First-principles data

Within PET-OMAD-S (machine-learned potential), a neutral Si monovacancy in Ge1 Si2 Ti2 V1 in Cmmm, No. 65 (vs. pure elements, 36 atoms/cell) is found to have a formation enthalpy of 2.07 eV.
Within r2SCAN+D3(BJ), a neutral Pd vacancy (next to 8 Mg and 6 Pd) in Mg2ScPd3 in P4/mmm (48-atom cell, from the pure elements) is found to have a formation enthalpy of 1.72 eV.
A neutral He interstitial in Ba2 Cu1 Sn4 Zn3 in P-4m2, No. 115 (vs. pure elements, 30 atoms/cell) was studied in r²SCAN, where its formation enthalpy equals 1.30 eV.
Within SevenNet-l3i5 (machine-learned potential), a neutral Ta monovacancy (site 1 of 2) in Co12 Nb1 Ta3 in P-6m2, No. 187 (vs. pure elements, 48 atoms/cell) is found to have a formation enthalpy of 2.90 eV.
A neutral Hf vacancy (site 2 of 4) in Hf4SSe5Te2 in P3m1 (36-atom cell, from the pure elements) was studied in r2SCAN+D3(BJ), where its formation enthalpy equals 5.06 eV.
A neutral Cd monovacancy (site 3 of 6) in Cd6 Mg2 S3 Se5 in Cm, No. 8 (vs. pure elements, 32 atoms/cell) was studied in r²SCAN, where its formation enthalpy equals 4.21 eV.
A neutral In interstitial in Al3 Ga1 In2 P6 in Pm, No. 6 (vs. pure elements, 24 atoms/cell) was studied in r²SCAN, where its formation enthalpy equals 4.17 eV.
Within r²SCAN, a neutral Al monovacancy in Al2 Nb1 V1 in P4/mmm, No. 123 (vs. pure elements, 32 atoms/cell) is found to have a formation enthalpy of 2.93 eV.
A neutral Zn-on-Pd antisite (site 4 of 4) in Bi2 Pd9 Zn1 in P4/mmm, No. 123 (vs. pure elements, 24 atoms/cell) was studied in r²SCAN, where its formation enthalpy equals -0.21 eV.
Within r2SCAN+SOC, a neutral Pd monovacancy (site 4 of 4) in Hf2 Pd9 Zr1 in P4/mmm, No. 123 (vs. pure elements, 24 atoms/cell) (remark: doubtful: it includes the strain energy of another functional's geometry) is found to have a formation enthalpy of 2.33 eV.
A neutral Se monovacancy (site 3 of 3) in Ge1 Se3 Sn2 in P3m1, No. 156 (vs. pure elements, 24 atoms/cell) was studied in PET-OMat-S (machine-learned potential), where its formation enthalpy equals 1.78 eV.
A neutral Ga monovacancy (next to 3 P) in Ga4 N1 P2 Sb1 in P3m1, No. 156 (vs. pure elements, 32 atoms/cell) was studied in DFT-LDA (remark: doubtful: it includes the strain energy of another functional's geometry), where its formation enthalpy equals 1.08 eV.
A neutral Ta monovacancy in C2 Hf1 Ta1 in R-3m, No. 166 (vs. pure elements, 28 atoms/cell) was studied in GGA-PBEsol, where its formation enthalpy equals 6.68 eV.
A neutral P monovacancy (site 2 of 2) in In5 P3 Sb2 in C2, No. 5 (vs. pure elements, 40 atoms/cell) was studied in r2SCAN+SOC (remark: doubtful: it includes the strain energy of another functional's geometry), where its formation enthalpy equals 2.23 eV.
Within LAK, a neutral Mo-on-Zr antisite (site 2 of 2) in Mo2 N6 Ti1 Zr3 in P-1, No. 2 (vs. pure elements, 36 atoms/cell) (remark: doubtful: it includes the strain energy of another functional's geometry) is found to have a formation enthalpy of 2.25 eV.
Within r²SCAN, a neutral Ag-on-Au antisite in AuAgIn in I4mm (27-atom cell, from the pure elements) is found to have a formation enthalpy of 0.32 eV.
A neutral Ag monovacancy (site 1 of 3) in Ag5 Al3 in C2/m, No. 12 (24-site supercell, μ_Ag at the Ag-rich limit) was studied in PET-OMat-S (machine-learned potential), where its formation enthalpy equals 0.61 eV.
Within PBEsol+D3(BJ), a neutral C monovacancy in C1 Si6 Sn1 in P1, No. 1 (vs. pure elements, 32 atoms/cell) (remark: doubtful: it includes the strain energy of another functional's geometry) is found to have a formation enthalpy of -0.81 eV.
Within r²SCAN, a neutral S-on-Re antisite in Mo1 Re1 S2 Te2 in Imm2, No. 44 (vs. pure elements, 24 atoms/cell) is found to have a formation enthalpy of 2.96 eV.
Within HSE, a neutral As-on-P antisite in As1 P1 Sb2 Sc4 in P2/m, No. 10 (vs. pure elements, 32 atoms/cell) (remark: doubtful: it includes the strain energy of another functional's geometry) is found to have a formation enthalpy of 0.11 eV.
Within r²SCAN, a neutral Se monovacancy (site 4 of 4) in Hf1 S4 Se4 Zr3 in P1, No. 1 (vs. pure elements, 24 atoms/cell) (remark: doubtful: it includes the strain energy of another functional's geometry) is found to have a formation enthalpy of 3.59 eV.
A neutral Sn monovacancy in Hf1 K2 Se4 Sn1 in P2/m, No. 10 (vs. pure elements, 32 atoms/cell) was studied in GGA-PBEsol, where its formation enthalpy equals 1.46 eV.
A neutral Sr interstitial in Sr3Ru4Sn4 in I-42m (33-atom cell, from the pure elements) was studied in optB88-vdW (remark: doubtful: it includes the strain energy of another functional's geometry), where its formation enthalpy equals 2.42 eV.
A neutral Al-on-Ga antisite in Al3 Co3 Ga1 in R-3m, No. 166 (vs. pure elements, 28 atoms/cell) was studied in HSE (remark: doubtful: it includes the strain energy of another functional's geometry), where its formation enthalpy equals -0.42 eV.